Crystal  Space group  Theory  Result
Ca2 Cu2 Sr1  Cmc2$_1$  r²SCAN+rVV10  distance between nearest copper atoms 2.47 Å; shortest Ca–Cu bond length 2.93 Å; shortest Sr–Cu bond length 3.15 Å
Ce1 O12 Ta4  I4/mmm  DFT-r2SCAN  in-plane (ab) hole effective mass 3.4 m_e; effective hole mass along the crystallographic c axis 5.6 m_e
La2 Ni1 Sb4  P$\bar{4}$m2  r²SCAN+rVV10  interband imaginary permittivity ε″ at 3 eV 11; interband imaginary permittivity ε″ at 5 eV 8.9
Br6 Cr1 Cs2 Na1  P$\bar{3}$m1  r²SCAN+U+rVV10  shortest Cr–Br bond length 2.54 Å; shortest Na–Br bond length 2.83 Å; shortest Cs–Br bond length 3.75 Å